| compound | symmetry | theory | total magnetic moment per atom [Bohr magnetons per atom] |
|---|---|---|---|
| Cu1 Mg1 O4 Pt1 | Imma | r2SCAN+U | 0.00 |